DFT results

* gaseous MnCp(CO)(NCMe)⁻, quartet, rearranged, anion of: (acetonitrile)(carbonyl)(cyclopentadienyl)manganese: B2GP-PLYP-D3(BJ)//ωB97X-D3(BJ) (remark: a ground state's spin is unsure) electronic energy of the doublet relative to the quartet -0.07 eV
* non-crystalline In-Zn oxide of metal composition In:Zn = 1:1, O atom (bonded to 1 In and 2 Zn; 3.85 Å from the defect) at an O vacancy holding one H (charge +1; as H on metal; the missing O was bonded to 1 In and 2 Zn; nearest metals Zn at 1.7 Å, Zn at 1.9 Å, In at 2.2 Å, Zn at 3.3 Å and Zn at 3.5 Å): HSE06 on r²SCAN geometries (remark: such values missed their lab check; a learned potential made the glass) quadrupole coupling C_Q of ¹⁷O 5.46 MHz